First-principles data

1. Pt/Mo(110) (single adatom, 1.5% biaxial tensile strain): r2SCAN+rVV10 distance to the nearest Mo atom (at its lowest site) 2.52 Å, height above the clean surface's outermost atom (at its lowest site) 1.85 Å, Bader charge (at its lowest site) -0.83 e, magnitude of its Hirshfeld spin moment (at its lowest site) 0.00 μB